Computed values

| Crystal | System | Theory | Remark | Result |
|---|---|---|---|---|
| amorphous phase of La2O3 | reaction La-O + NH3 → La-NH2 + H-O of one molecule with one La-O bond, one typical reaction site, bond length 2.36 Å, first shell of the attacked La: 6 O, of the leaving O: 4 La at 100°, 120° and 133° to the bond | PBE0-D3(BJ) on r²SCAN+rVV10 geometries | a learned potential made the glass | calculated gap of the cell at Γ (before the molecule comes) 5.41 eV; calculated gap of the cell at Γ (with the molecule beside it, before it reacts) 5.47 eV |
| hydroxylated m-HfO2(-111) surface with terminal OH, bridging OH and H2O coverages of 2.3, 2.3 and 2.3 nm⁻² | C atom (bonded to 3 H and Si; one of 3 alike) of intact adsorbed SiMe3Cl, adsorbed at an areal density of 0.76/nm² | HSE06 ΔSCF on r²SCAN+rVV10 geometries | its lab check passed, but had no case like this | core-level C 1s binding energy (from the vacuum level of the adsorbate-free surface, calibrated to one measured line) 289.78 eV |